Calculated properties

Ba2WCuO6 [I4/mmm], -1% (001) biaxial strain
functional: HSE06 hybrid DFT
calculated energy gap: 3.0 eV

Ca2Ag7AuP4 [Pm], +2.4% (001) biaxial strain
functional: r2SCAN meta-GGA
electronic DOS in a window of about ±0.4 eV centered on the Fermi energy: 0.151 states/eV per atom
E(ε) − E(0): 8.341 meV per atom
mean in-plane stress (negative in compression): 2.909 GPa

MgSnSe2 [P4/mmm]
functional: GGA-PBEsol
electronic DOS in a window of about ±0.2 eV centered on the Fermi energy: 0.098 states/eV per atom

Y2Sn3Si2 [C2/m]
functional: mBEEF
ΔH_f: -0.4 eV atom⁻¹

Ca3NiO4 [R-3c]
functional: MACE-MPA-0 (machine-learned potential)
bulk modulus B: 95 GPa

CoNi3Ge2 [P3m1]
functional: PET-OMat-S (machine-learned potential)
remark: without LO-TO splitting
highest optical phonon frequency at Γ: 296 cm^-1

Hf4ZrTi3O4 [Cm], -0.8% biaxial strain in the (010) plane
functional: PBEsol+DMFT
maximum long-time d-shell magnetic moment in the paramagnetic phase: 0.081 μ_B
largest instantaneous d-shell magnetic moment: 1.547 μ_B
quasiparticle mass enhancement factor m*/m_b: 1.112

ScIrCoSn [F-43m]
functional: HSE06 hybrid DFT
net spin moment: 0.3 μ_B/atom